DFT results

## Cd5ZnSe4Te2 in Cm
PBEsol results
θD^el: 181.3 K

## LuTl2InCl6 in R3
PBEsol results
θD^el: 96.53 K

## ZrRu2Zn in P4/mmm
BEEF-vdW results
θD^el: 357.3 K

## Ag2FeInO4 in C2/m
MACE-MPA-0 (machine-learned potential) results
θD^el: 327.1 K

## SrLaYAg in P4mm
PBEsol results
θD^el: 182.2 K

## KGeSb in R3m
SG4 results
θD^el: 221.2 K

## Ag2Se in Pnma
PET-OMAD-S (machine-learned potential) results
θD^el: 172.6 K
expt.: Ag2Se (P212121): Debye temperature = 141 K (298 K)

## Pt2Pd2Hg in Immm
PBEsol results
θD^el: 232.8 K

## V5Sn in Cmmm
PBEsol results
θD^el: 439.8 K

## CaCu2Sn in P4/mmm
HSE06 results
θD^el: 269.2 K

## CaBi2ZrO6 in R-3
PBEsol results
θD^el: 349.7 K

## WCuNi2 in I-4m2
PBEsol results
θD^el: 340.8 K

## ZnAl2SnN4 in I-4
PBEsol results
θD^el: 613.2 K

## RbBrCl2 in R-3m
vdW-DF-cx results
θD^el: 161.9 K

## HfIn2Tl in I-4m2
HSE06 results
θD^el: 226.6 K

## SrPdPt2O6 in Cmmm
SOGGA results
θD^el: 358.4 K